Simulation summary

r2SCAN+rVV10 predicts that the interface between La(111) and CoSi₂(111) (fluorite structure) (remark: this method failed its lab check) has a work of separation W_sep of 3.78 J/m2, an interfacial work of adhesion (bounded above by 2γ of the metal) of 1.70 J/m2 and a Young–Dupré contact angle of 0 °. r2SCAN+rVV10 gives R3̄m HgIn(011̄2) covered by P4/mmm TiAlN₂(001) [rock salt (100)] a work of separation W_sep of 1.35 J/m2, a shortest distance across the interface of 2.88 angstrom and a CPD of -2.28 eV. r2SCAN+rVV10 gives P6₃/mmc MnTe(101̄2) covered by P6̄m2 WC(112̄0) (remark: this method failed a lab check: work of separation) a work of separation W_sep of 2.40 J/m2. r2SCAN+rVV10 predicts that Pnma GeSe(100) covered by P4₂/mnm SnO₂(101) has a work of separation W_sep of 0.55 J/m2, a shortest distance across the interface of 2.04 angstrom and an interface dipole potential of 0.69 eV. r2SCAN+rVV10 gives I4/mmm Li₂CN₂(101) covered by Pnnm FeSe₂(010) a work of separation W_sep of 0.52 J/m2, a shortest distance across the interface of 2.39 angstrom and an interface dipole potential of 1.64 eV. r2SCAN+rVV10 predicts that R3̄m TlErS₂(0001) covered by P6₃mc ZnS(0001)A [4H polytype] has a work of separation W_sep of 0.39 J/m2, a shortest distance across the interface of 2.77 angstrom and an interface dipole potential of 1.69 eV. r2SCAN+rVV10 predicts that C2/m CuAl(112̄) covered by Pm3̄n Nb₃Pt(110) has a work of separation W_sep of 4.39 J/m2, a shortest distance across the interface of 2.49 angstrom and a CPD of -0.57 eV. r2SCAN+rVV10 predicts that P3̄m1 BaMg₂P₂(101̄1) covered by I4₁/amd YSi₂(001) (remark: this method failed a lab check: work of separation) has a work of separation W_sep of 0.98 J/m2. r2SCAN+rVV10 predicts that R3̄m CsICl₂(011̄2) covered by R3̄m LiRhO₂(0001) has a work of separation W_sep of 0.34 J/m2, a shortest distance across the interface of 2.49 angstrom and an interface dipole potential of -1.60 eV. r2SCAN+rVV10 predicts that I-42d CuInTe2(110) on R-3m KTbS2(10-14) has a work of separation W_sep of 0.40 J/m2, a shortest distance across the interface of 2.29 angstrom and an interface dipole potential of 1.29 eV. r2SCAN+rVV10 gives P6₃/mmc TlInS₂(0001) covered by P1̄ Mg₂V₂O₇(011̄) a work of separation W_sep of 0.29 J/m2, a shortest distance across the interface of 2.77 angstrom and an interface dipole potential of 1.20 eV. r2SCAN+rVV10 gives Pnnm FeP₂(010) covered by Pnma BaCu₂Se₂(001) a work of separation W_sep of 1.46 J/m2, a shortest distance across the interface of 2.20 angstrom and an interface dipole potential of -0.34 eV. r2SCAN+rVV10 predicts that I4̄2d ZnSiAs₂(100) covered by P6/mmm BaAg₅(101̄0) (remark: this method failed a lab check: work of separation) has a work of separation W_sep of 1.16 J/m2. r2SCAN+rVV10 gives Pnma Sr₃GeO(100) covered by Pm3̄m Pd₃Sn(110) (remark: this method failed a lab check: work of separation) a work of separation W_sep of 2.21 J/m2. r2SCAN+rVV10 gives I4̄2d MgSiAs₂(110) covered by I4̄2d MgGeAs₂(110) an ideal work of separation of 1.66 J/m2, a minimum film–substrate interatomic distance of 2.35 angstrom and an interface dipole energy of 0.01 eV. r2SCAN+rVV10 gives F4̄3m InP(110) covered by F4̄3m AlSb(110) an ideal work of separation of 1.70 J/m2, a minimum film–substrate interatomic distance of 2.35 angstrom and an interface dipole energy of -0.03 eV. r2SCAN+rVV10 gives I4₁/a ZrGeO₄(001) covered by Pn3̄m SiC₂N₄(100) a work of separation W_sep of 1.13 J/m2, a shortest distance across the interface of 1.68 angstrom and an interface dipole potential of 1.13 eV. r2SCAN+rVV10 predicts that V(110) on AlF3(11−20) (rhombohedral trifluoride structure) (remark: this method failed a lab check: a work of adhesion's change between two substrates) has a work of separation W_sep of 0.98 J/m2, an interfacial work of adhesion (bounded above by 2γ of the metal) of 0.98 J/m2 and a Young–Dupré contact angle of 132 °. r2SCAN+rVV10 predicts that Pbam Ca₂SnO₄(101) covered by F4̄3m BeS(110) has a work of separation W_sep of 1.08 J/m2, a shortest distance across the interface of 1.58 angstrom and an interface dipole potential of 2.19 eV. r2SCAN+rVV10 predicts that F4̄3m BN(110) covered by P3̄m1 MgI₂(0001) has a work of separation W_sep of 0.29 J/m2, a shortest distance across the interface of 3.48 angstrom and an interface dipole potential of -0.23 eV. r2SCAN+rVV10 predicts that the interface between Bi(0001) and Ta₂Si(101) (CuAl2 structure) has a work of separation W_sep of 1.26 J/m2, an interfacial work of adhesion (bounded above by 2γ of the metal) of 0.62 J/m2, a Young–Dupré contact angle of 0 ° and a separation between the metal and substrate slabs of 2.44 angstrom. r2SCAN+rVV10 predicts that Pnma CaTiO₃(010) covered by Pna2₁ CdP₂(100) has a work of separation W_sep of 0.82 J/m2, a shortest distance across the interface of 2.23 angstrom and an interface dipole potential of 1.65 eV. r2SCAN+rVV10 gives Im-3m Nb(100) on Pm-3n Nb3Pt(100) a work of separation W_sep of 4.39 J/m2, a shortest distance across the interface of 2.50 angstrom and a CPD of -0.17 eV. r2SCAN+rVV10 gives P63/mmc VP(10-10) on I4/mmm TiAl3(001) a work of separation W_sep of 3.29 J/m2, a shortest distance across the interface of 2.35 angstrom and a CPD of 0.59 eV. r2SCAN+rVV10 predicts that Mo(110) on LiF(110) (rock salt structure) (remark: this method failed a lab check: a work of adhesion's change between two substrates) has a work of separation W_sep of 0.71 J/m2, an interfacial work of adhesion (bounded above by 2γ of the metal) of 0.71 J/m2 and a Young–Dupré contact angle of 142 °. r2SCAN+rVV10 gives Cmcm Gd₃NbO₇(010) covered by Fm3̄m ScSe(100) (remark: this method failed a lab check: work of separation) a work of separation W_sep of 0.91 J/m2. r2SCAN+rVV10 predicts that Pnma GeSe(100) covered by Fd3̄m LuIr₂(111) (remark: this method failed a lab check: work of separation) has a work of separation W_sep of 2.21 J/m2. r2SCAN+rVV10 predicts that P4̄m2 Ga₂AsP(100) [zincblende (110)] covered by R3̄m Bi(0001) (remark: this method failed a lab check: work of separation) has a work of separation W_sep of 0.44 J/m2. r2SCAN+rVV10 gives the interface between Sc(0001) and LiF(001) (rock salt structure) (remark: this method failed a lab check: a work of adhesion's change between two substrates) a work of separation W_sep of 0.45 J/m2, an interfacial work of adhesion (bounded above by 2γ of the metal) of 0.45 J/m2 and a Young–Dupré contact angle of 134 °. r2SCAN+rVV10 gives R3̄m Bi(0001) covered by I4/mmm HfH₂(101) a work of separation W_sep of 0.80 J/m2, a shortest distance across the interface of 2.65 angstrom and a CPD of -0.40 eV. r2SCAN+rVV10 gives Pm3̄m Sr₃SnO(110) covered by R3̄m PtTe(0001) a work of separation W_sep of 1.00 J/m2, a shortest distance across the interface of 3.13 angstrom and a CPD of 2.88 eV. r2SCAN+rVV10 gives F4̄3m ZnTe(110) covered by C2/m TiO(201̄) (remark: this method failed a lab check: work of separation) a work of separation W_sep of 1.04 J/m2.